Simulation summary

compound; space group; theory; result
K2NiF4-type Sr2VO4; -; r²SCAN+U; "mass density 5.14 g/cc; signed distance to the hull of all other phases (positive above) -20 meV/atom"
NaCaCu2Sb2 (sodium calcium copper antimonide); P-3m1; DFT-r2SCAN; average volume per atom 24.1 Å³ per atom